First-principles data

* ordered Hf₀.₅Zr₀.₅O₂ (space group No. 7), N_O–W_Hf center, polar orthorhombic phase, Hf and Zr in alternate (001) planes, charge -1, spin 1, on the O site with 2 Hf and 2 Zr at a mean 2.19 Å, about C1 symmetry, nucleus: Zr with 6 O at 2.11 to 2.33 Å and 1 N at 2.18 Å, 3.35 Å from the atom with the most spin: hybrid DFT (HSE06) (remark: hardly checked against measurements for such a metal; the isotropic part is numerically unsure by about 3 MHz; the isotropic part lacks core polarization) ⁹¹Zr Fermi contact term A_iso -8.83 MHz